First-principles data

With HSE06, we obtain for NiPdBaSi (space group #160) (remark: without LO-TO splitting) a highest optical phonon frequency at Γ of 301 cm^-1. Calculations on HfCaSb2 (space group #160) (at the lattice parameters of CaTiSb2) with HSE06 (remark: without LO-TO splitting) yield a highest optical phonon frequency at Γ of 220 cm^-1. With HISS, we obtain for MoN (molybdenum mononitride) (space group #194) (under biaxial strain of +2.4% in the (10-10) plane) (remark: without LO-TO splitting) a highest optical phonon frequency at Γ of 634 cm^-1. With MACE-MPA-0 (machine-learned potential), we obtain for AgAl2Se3I (space group Cm) (remark: without LO-TO splitting) a highest optical phonon frequency at Γ of 364 cm^-1. With PBEsol, we obtain for Ba2LaRuO6 (space group R-3) (+1.5% biaxial strain in the (0001) plane) (remark: not the ground state; without LO-TO splitting) a highest optical phonon frequency at Γ of 711 cm^-1. Calculations on Co4CuAgAl2 (space group Cmmm) (+3% biaxial strain in the (001) plane) with EAM (force field) (remark: without LO-TO splitting) yield a highest optical phonon frequency at Γ of 332 cm^-1. Calculations on NaPH2 (sodium phosphanide) (space group #44) with PET-MAD-S 1.6 (machine-learned potential) (remark: without LO-TO splitting) yield a highest optical phonon frequency at Γ of 2352 cm^-1. With PBEsol, we obtain for CdNi6Ti (space group #123) (remark: without LO-TO splitting) a highest optical phonon frequency at Γ of 283 cm^-1. With rVV10, we obtain for AsSb3Se3Te3 (space group Pm) (remark: without LO-TO splitting) a highest optical phonon frequency at Γ of 186 cm^-1. Calculations on Zr2Co2NiPd (space group C2/m) with EAM (force field) (remark: without LO-TO splitting) yield a highest optical phonon frequency at Γ of 341 cm^-1. With HSE06, we obtain for RhYBC (space group #129) (remark: without LO-TO splitting) a highest optical phonon frequency at Γ of 1115 cm^-1. With GFN1-xTB (tight binding), we obtain for In4GaAs3P2 (space group #160) (pressurized to 1 GPa) (remark: without LO-TO splitting) a highest optical phonon frequency at Γ of 352 cm^-1.